Calculated properties

We ran r²SCAN on YScTe4 [C2/c] and found that its average distance from Sc to its 8 nearest neighbors is 3.139 Å and its average distance from Y to its 8 nearest neighbors is 3.180 Å.
When HfSc2Ru4In [C2/m] is calculated with r²SCAN, the average distance from Sc to its 8 nearest neighbors is 2.774 Å.
We ran r²SCAN on LaScCo2GeSi [Imm2] and found that its average distance from Sc to its 8 nearest neighbors is 2.767 Å.